According to DD-RSH-CAM, substitutional molybdenum on the titanium site in anatase TiO$_{2}$ has a distance from the Mo atom to its nearest neighbour, O (charge +2) of 1.86 Å, a displacement of the Mo atom from the lattice site (charge +2) of 0.00 Å, a distance from the Mo atom to its nearest neighbour, O (charge +1) of 1.82 Å and a displacement of the Mo atom from the lattice site (charge +1) of 0.10 Å.